Simulation summary

formula, space group, case, method, Curie-Weiss temperature by the fit to orders in HSE06 [K]
cupric oxide (CuO), "P42/mmc, #131", transition: Néel, HSE06 fit to orders, -88
K2La4Al3Nb2WO18, "P-3, #147", transition: Néel, HSE06 fit to orders, -990
LaCu3AlTc3O12, "R-3, #148", transition: Curie, HSE06 fit to orders, -637
FeMoO3, C2/m, transition: Curie, HSE06 fit to orders, -1563
Na2Ni2(SO4)3, "C2/c, #15", transition: Néel, HSE06 fit to orders, -15
iron(II) molybdate (FeMoO4), "I41md, #109", transition: Néel, HSE06 fit to orders, -539
CuMn2O3, "Cm, #8", transition: Néel, HSE06 fit to orders, -686
InMoO3, R3c, transition: either, HSE06 fit to orders, -50
Fe2AlO4, "Imma, #74", transition: Néel, HSE06 fit to orders, 191
Fe2MoO6, R3m, transition: Néel, HSE06 fit to orders, -1081